Al3P2As (P3m1) was studied in PET-OMAD-S (machine-learned potential), where its bulk modulus equals 78 GPa.